At the GFN1-xTB (tight binding) level, Co3NiSi8 (space group C2/m) (+1% biaxial strain in the (001) plane) shows a total energy per atom referenced to zero strain of 1.379 meV atom⁻¹ and an average in-plane stress (tensile positive) of 1.539 GPa.
According to PBE+D3(BJ), nevskite (BiSe) (under biaxial strain of -1.5% in the (0001) plane) (remark: doubtful) has a total energy per atom referenced to zero strain of 3.227 meV atom⁻¹.
According to PBE, Na3WN3 (sodium tungsten nitride) (space group Cc, #9) (under biaxial strain of +1.5% in the (010) plane) has a total energy per atom referenced to zero strain of 1.713 meV atom⁻¹ and an average in-plane stress (tensile positive) of 1.157 GPa.
According to PBE+D3(BJ), Bi2Sb2STe5 (space group Pm) (+3% uniaxial strain along [100]) has a total energy per atom referenced to zero strain of 4.097 meV atom⁻¹ and a tension-positive uniaxial stress of 1.402 GPa.
At the MACE-MPA-0 (machine-learned potential) level, ScIn2GaO6 (scandium indium gallium oxide) (space group R3, #146) (under biaxial strain of -1% in the (0001) plane) shows a total energy per atom referenced to zero strain of 2.512 meV atom⁻¹ and an average in-plane stress (tensile positive) of -3.343 GPa.
At the PET-OMAD-S (machine-learned potential) level, Sr4ScNbO8 (strontium scandium niobium oxide) (space group C2/m, #12) (uniaxial strain ∥ [010]: +1%, transverse dimensions constant) shows a total energy per atom referenced to zero strain of 1.098 meV atom⁻¹ and a tension-positive uniaxial stress of 2.427 GPa.
According to PET-OMAD-S (machine-learned potential), GeSi5 (space group P3m1, #156) (under biaxial strain of -2% in the (0001) plane) has a total energy per atom referenced to zero strain of 10.27 meV atom⁻¹ and an average in-plane stress (tensile positive) of -4.231 GPa.
According to PET-OMat-S (machine-learned potential), wurtzite AlN ([0001] axis strained uniaxially by -1.6%) has a total energy per atom referenced to zero strain of 2.826 meV atom⁻¹ and a tension-positive uniaxial stress of -5.066 GPa.
According to GFN1-xTB (tight binding), Ga3AlAs4 (gallium aluminum arsenide) (space group Pm, #6) (+2% (001) biaxial strain, out-of-plane dimension fixed) has a total energy per atom referenced to zero strain of 7.257 meV atom⁻¹ and an average in-plane stress (tensile positive) of 2.400 GPa.
At the PBEsol level, HfTiO4 (hafnium titanium oxide) (space group Pmmm, #47) (shear strain of +6.75% between the [001] and [100] directions) shows a total energy per atom referenced to zero strain of 16.56 meV atom⁻¹ and a shear stress τ of 6.887 GPa.
According to r2SCAN+D4, GaP (gallium phosphide) (space group R-3m, #166) (under biaxial strain of -1% in the (11-20) plane) has a total energy per atom referenced to zero strain of 2.512 meV atom⁻¹ and an average in-plane stress (tensile positive) of -2.030 GPa.
According to MEAM (force field), intermetallic MnCo (space group R-3m, #166) ([11-20] axis strained uniaxially by -2%) has a total energy per atom referenced to zero strain of 2.755 meV atom⁻¹ and a tension-positive uniaxial stress of -3.927 GPa.
According to PBEsol, Cd4Se3Te (space group Cm) (+2.25% shear strain between [010] and [100]) has a total energy per atom referenced to zero strain of 0.515 meV atom⁻¹ and a shear stress τ of 0.247 GPa.
According to PET-OMat-S+D3(BJ) (machine-learned potential), Na2CaOF2 (space group P4/mmm, #123) (+1% (001) biaxial strain, out-of-plane dimension fixed) has a total energy per atom referenced to zero strain of 1.106 meV atom⁻¹ and an average in-plane stress (tensile positive) of 1.057 GPa.
At the PET-OMAD-S+D3(BJ) (machine-learned potential) level, a two-dimensional (2D) nanosheet of MoWS4 (molybdenum tungsten sulfide) (+4.5% in-plane uniaxial strain perpendicular to the shortest lattice vector) shows a total energy per atom referenced to zero strain of 21.20 meV atom⁻¹ and a 2D uniaxial stress σ (positive in tension) of 5.388 N/m.
According to PBEsol, InGa6Sb7 (indium gallium antimonide) (space group Imm2, #44) ([010] axis strained uniaxially by -0.75%) has a total energy per atom referenced to zero strain of 0.440 meV atom⁻¹ and a tension-positive uniaxial stress of -0.581 GPa.